orthorhombic UB2C (0 0 1), film 8.1 angstroms in thickness by SG4 => electronic density of states near the Fermi level (within about 0.2 eV) 1.250 states/eV per atom
cubic TiAuZn2 (1 1 0) [F-43m], film 4.4 angstroms in thickness by rev-vdW-DF2 => electronic density of states near the Fermi level (within about 0.2 eV) 0.960 states/eV per atom
CaNiO3 [R-3c], (11-20) surface, 10.6 Å film by BEEF-vdW => electronic density of states near the Fermi level (within about 0.2 eV) 0.611 states/eV per atom
monoclinic IrNi5 (0 1 0) [Cm], film 7.6 angstroms in thickness by PBEsol => electronic density of states near the Fermi level (within about 0.2 eV) 1.665 states/eV per atom, spin polarisation of the electronic states near the Fermi level -54.61 %, maximum local spin moment 0.817 μ_B
LaTiO3 [C2/m] by r²SCAN => electronic density of states near the Fermi level (within about 0.2 eV) 0.239 states/eV per atom
monoclinic AuAgSn2 [P21/m] by PBEsol => electronic density of states near the Fermi level (within about 0.2 eV) 0.409 states/eV per atom
tetragonal ordered Ba0.5Ca0.5 (1 0 0) [P4/nmm], film 14.0 angstroms in thickness by r²SCAN => electronic density of states near the Fermi level (within about 0.2 eV) 1.270 states/eV per atom
tetragonal GdScSi (1 0 0) [I4/mmm], film 8.3 angstroms in thickness by PBEsol+SOC => electronic density of states near the Fermi level (within about 0.2 eV) 1.415 states/eV per atom, maximum local spin moment 6.928 μ_B, magnitude of the largest atomic orbital magnetic moment 0.113 μ_B
Ta6Ru5Rh, thin film exposing the (100) face, film thickness ca. 12 Å, Miller indices {110} referred to the underlying tetragonal lattice by HSE03 => electronic density of states near the Fermi level (within about 0.2 eV) 0.698 states/eV per atom
tetragonal Y5Ir4In [P4/mmm] by r²SCAN (remark: doubtful) => electronic density of states near the Fermi level (within about 0.2 eV) 0.414 states/eV per atom
Ta4WRu [P4/mmm], (110) surface, 9.0 Å film by r²SCAN => electronic density of states near the Fermi level (within about 0.2 eV) 0.758 states/eV per atom
NiCu2Al [I-4m2], (100) surface, 9.1 Å film by LDA => electronic density of states near the Fermi level (within about 0.2 eV) 0.445 states/eV per atom